Calculated properties

| crystal | space group | case | theory | result |
|---|---|---|---|---|
| triclinic Cs$_2$ZnP$_2$Se$_6$ | P$\bar{1}$, #2 | arsenic on the selenium site (site 1 of 6), 1 out of 24 | DFT (PBEsol) | lattice parameter a 7.538 Å; unit-cell edge length b 7.945 Å; unit-cell edge length c 12.54 Å; avg. dopant–NN distance 2.309 Å; volume change per atom 0.475 % |
| monoclinic SrCaAg | C2/m, #12 | - | DFT (PBEsol) | lattice parameter a 12.78 Å; unit-cell edge length b 4.359 Å; unit-cell edge length c 8.799 Å; calculated density 3.885 g cm⁻³; average nearest-neighbor distance 3.100 Å; interaxial angle β in the conventional cell 124.8 degrees |
| MgLa2GeO6 | R-3 | Na substituting for La, 1 in 8 | DFT (PBEsol) | lattice parameter a 5.509 Å; unit-cell edge length c 13.22 Å; avg. dopant–NN distance (3 neighbors) 2.485 Å; volume change per atom -0.296 % |
| monoclinic In$_2$Ga$_2$Se$_5$Te | Cm, #8 | - | r2SCAN+D3(BJ) | lattice parameter a 19.77 Å; unit-cell edge length b 3.973 Å; unit-cell edge length c 6.884 Å; calculated density 5.518 g cm⁻³; average nearest-neighbor distance 2.499 Å; interaxial angle β in the conventional cell 97.11 degrees |
| cubic Rh | Fm$\bar{3}$m, #225 | vanadium substitutional, with 6.25% vanadium | DFT (r2SCAN) | lattice parameter a 3.794 Å; avg. dopant–NN distance (12 neighbors) 2.660 Å; volume change per atom -0.430 % |
| monoclinic RhNi$_5$Cu$_6$ | P2/m, #10 | - | DFT (PBEsol) | lattice parameter a 4.367 Å; unit-cell edge length b 4.982 Å; unit-cell edge length c 6.134 Å; calculated density 9.677 g cm⁻³; average nearest-neighbor distance 2.462 Å; interaxial angle β in the conventional cell 91.08 degrees |
| orthorhombic SrY$_2$Te$_4$ | Cmcm, #63 | bismuth on the tellurium site (next to 4 Y), 1 out of 16 | DFT (r2SCAN) | lattice parameter a 4.440 Å; unit-cell edge length b 14.48 Å; unit-cell edge length c 15.22 Å; avg. dopant–NN distance (4 neighbors) 3.159 Å; volume change per atom 0.404 % |
| tetragonal Au$_2$In$_2$BiSb | P$\bar{4}$m2, #115 | tin on the indium site (site 1 of 2), with 25% tin | DFT (r2SCAN) | lattice parameter a 4.822 Å; unit-cell edge length c 6.703 Å; avg. dopant–NN distance (4 neighbors) 2.854 Å; volume change per atom 0.780 % |